{"formula": "a-InGaO (In:Ga = 3:1)", "case": "Ga atom (bonded to 4 O; 3.96 Å from the defect) at interstitial H (charge +1; as a hydroxyl; nearest metals In at 2.4 Å, In at 2.6 Å, In at 2.6 Å, In at 2.8 Å and In at 2.9 Å)", "xc": "r²SCAN", "remark": "such values missed their lab check; a learned potential made the glass", "quadrupole coupling C_Q of ⁷¹Ga [MHz]": -22.4, "field-gradient asymmetry η": 0.80}
{"formula": "CuAu-type In0.5Ga0.5As", "case": "Si_{In}-Be_{Ga} complex, In and Ga in alternate (001) planes (the real alloy is mostly random), charge 0, C1 symmetry", "xc": "HSE06 at r2SCAN's lattice", "mean distance from Be to 3 As neighbours (for the defect's Be, 64-site cell, one k-point) [Å]": 2.318, "mean distance from Si to 4 As neighbours (for the defect's Si, 64-site cell, one k-point) [Å]": 2.423}
{"formula": "hydrogen interstitial near the interface between monoclinic ZrO2(001) and amorphous SiO2", "case": "1.5 Å into the amorphous SiO2 from interface 1, bonded to 1 O at charge +1, bonded to 1 Si at charge -1", "xc": "HSE06", "remark": "one site in one model; the H stays a proton, with its electrons on the stack's own atoms", "net spin moment (charge state 0) [μB]": 1, "length of the H atom's shortest bond, to O (charge state 0) [Å]": 0.961, "intrinsic atomic orbital (IAO) charge of the H atom (charge state 0) [e]": 0.44, "largest Hirshfeld spin of one atom, on Zr (charge state 0) [μB]": 0.35}
{"formula": "As dangling bond backed by one As atom, one Ga atom and one In atom near the Al2O3 interface with the As-terminated (001) face of In0.5Ga0.5As", "case": "1.4 Å into the In0.5Ga0.5As from interface 2, the lower As-terminated (001) face of In0.5Ga0.5As against Al2O3, total charge 0, reaction: among the atoms of As-H + HCl, a step that breaks As-H, As-H and Ga-As and forms As-As and H-H", "xc": "RPBE + transition-state theory with a kT/h prefactor", "remark": "one path at one site in one model; a more direct path may be much lower; not checked against measurements", "log10 of the zero-point-corrected forward rate per second (at 125 °C)": -5.0, "log10 of the zero-point-corrected forward rate per second (at 400 °C)": 2.5, "log10 of the zero-point-corrected reverse rate per second (at 125 °C)": 3.6, "log10 of the zero-point-corrected reverse rate per second (at 400 °C)": 7.6}
{"formula": "Ir in place of one Ti atom 0.2 Å below the TiN(100) surface", "xc": "RPBE on rescaled rev-vdW-DF2 geometries", "remark": "the same calculation in rev-vdW-DF2 missed its lab check on pure metals", "substitution energy (Ir taken from solid Ir, Ti returned to solid Ti) [eV]": 5.18, "segregation energy (from the like site 4.2 Å deep, negative if this site is favored) [eV]": -1.46}
{"formula": "periclase (MgO)", "case": "Pd_{Mg} defect, net spin 1 μB at charge +1 and 2 μB at charge 0", "xc": "HSE06", "transition level above valence band (+1/0) [eV]": 2.24, "transition level below conduction band (+1/0) [eV]": 4.30}
{"formula": "a-In–Ga–Zn–O with cation ratio In:Ga:Zn = 2:1:2", "case": "In atom (with a share of the trapped electrons; neighbours O at 2.19, 2.22, 2.40 and 2.44 Å; nearest metal Zn at 2.94 Å; 1.94 Å from the defect) at an O vacancy with one H 2.2 Å away (charge -1; as H on metal; the missing O was bonded to 1 In and 3 Zn; the metals nearest to the vacant site are Zn at 1.5 Å, In at 1.9 Å, Zn at 2.4 Å, Zn at 2.5 Å and Zn at 3.7 Å)", "xc": "LAK ΔSCF on r2SCAN geometries", "remark": "not checked against measurements; a learned potential made the glass; metals trap two of the electrons, and in HSE06 such forms are almost never as stable as charge +1; without the cell's charged background, about 0.2 eV higher per unit of positive charge", "core-level In 3d binding-energy shift (relative to its element's mean in the defect-free film) [eV]": -0.14}
{"formula": "tetragonal ordered Mg0.5Zn0.5Se", "sg": "P-4m2, #115", "case": "Al_{i} defect, an ordered alloy", "xc": "HSE06", "remark": "a lower state may be missing; this method missed its lab check", "highest stable charge [e]": 3, "lowest stable charge [e]": -1}